Calculated properties

gaseous InMe2(NHMe2), name: (dimethylamine)dimethylindium by ωB97M-V//ωB97X-D3(BJ) (remark: not checked against measurements) -> adiabatic ionization potential 4.93 eV
gaseous C6F14, name: perfluorohexane by ωB97M-V//ωB97X-D3(BJ) -> adiabatic ionization potential 11.69 eV